Within r2SCAN, a neutral Cu vacancy (next to 8 Pd and 4 Sn) in Pd2CuSn (Pmmm) (32-atom cell) is found to have a DOS near E_F (about ±0.4 eV) of 0.431 states/eV per atom.
Within vdW-DF2, YZrCu₂Ga₂ (No. 187) is found to have a computed energy band gap of 0.00 eV.
Within rev-vdW-DF2, a P atom occupying a Te lattice site (P_Te) (site 8 of 8) in TiHf₂NbTe₈ (No. 1) (1 out of 16) is found to have a DOS near E_F (about ±0.4 eV) of 0.449 states/eV per atom.
A Bi atom occupying a Te lattice site (Bi_Te) in rock-salt SnTe (1 out of 16) was studied in PET-MAD-S 1.6 (machine-learned potential), where its substitutional energy equals 0.94 eV.
Within LDA, TiSnGe₂O₈ (No. 71) is found to have a m_e* of 1.06 m_0.
Within HSE06, neutral interstitial H (Hᵢ) in NaLi₂AcP₂ (No. 164) (54-site supercell, all Δμ = 0 relative to the elemental phases) (remark: doubtful: it includes the strain energy of another functional's geometry) is found to have a defect formation enthalpy ΔH_f of 1.23 eV.
Na2Li2PtO4 (Cm) was studied in LDA (remark: doubtful: a missing or small moment may come from starting with too little spin, or none), where its DOS near E_F (about ±0.4 eV) equals 0.735 states/eV per atom.
The (101) surface plane of Y₃Ru₂Ni (No. 123) (9.6 Å thick) was studied in HSE06, where its computed energy band gap equals 0.00 eV.